Formula	Space group	Theory	Calculated bandgap energy [eV]
Li$_{2}$HfBr$_{6}$	P$\bar{3}$1m	DFT-HSE06	4.35